First-principles data

Crystal, Case, Functional, Remark, "Si-Si distance at the transition state (a bond that the reaction breaks, shorter of two) [Å]", "Si-Si distance at the transition state (a bond that the reaction breaks, longer of two) [Å]", ν_imag of the transition state (lower bound) [1/cm]
"Cl-terminated Si(100)-(2×1), one Cl per dimer atom", "etch step (*Si)2SiCl2 → the surface without it + SiCl2(g) (SiCl2 leaving; once the site has reacted with 1 Cl2), cell area 1.18 nm²", r²SCAN+rVV10, includes the strain of a crowded layer, 3.35, 4.28, 34